Calculated properties

Crystal, Space group, System, Method, Remark, Result
triclinic KP3I4, P-1, -, r2SCAN+rVV10, -, formation energy -0.42 eV per atom
cubic BeMn4, Pm-3m, -, r2SCAN, -, volume 14.6 Å³ per atom
monoclinic Ba2Fe3O8(20-1) surface, C2, -, r2SCAN+U, -, surface energy 0.76 J/m²
cubic Mn3LiK4H12, Im-3m, -, r2SCAN, -, volume 12.3 Å³ per atom
FeH, Fm-3m, -, r2SCAN, -, formation energy 0.06 eV per atom
monoclinic MoSe3, P2_1, -, r2SCAN+rVV10, -, density 5.72 g/cm³; energy above competing phases 23 meV/atom; cohesive energy 4.07 eV/atom
SrMn3O4, P-43m, (111) surface, r2SCAN, may be polar, surface energy 0.85 J/m²
Ta13Ir12Cu2, I4/mmm, (001) surface, r2SCAN, -, surface energy 1.82 J/m²
PBr5, P4/nmm, (201) surface, r2SCAN+rVV10, -, surface energy 0.14 J/m²
orthorhombic ReTaB, Ima2, -, r2SCAN, -, formation energy -0.49 eV per atom
MgCoCu, Imma, -, r2SCAN, -, density 5.91 g/cm³; energy above competing phases 101 meV/atom; cohesive energy 3.42 eV/atom; states at Fermi level 0.53 per eV per atom
LiBi2VO6, Cc, -, r2SCAN+rVV10, -, volume 14.4 Å³ per atom
monoclinic Ru6Si, P2_1/m, -, r2SCAN, -, formation energy -0.14 eV per atom
SrGe2, R-3m, -, r2SCAN, -, density 4.85 g/cm³; cohesive energy 3.72 eV/atom; states at Fermi level 0.129 per eV per atom
BiGa2O5, C2/c, -, r2SCAN+rVV10, -, density 7.64 g/cm³; energy above competing phases 66 meV/atom; cohesive energy 4.57 eV/atom
Mn3RuC, P-4m2, -, r2SCAN, -, magnetic moment 0.00 μB per atom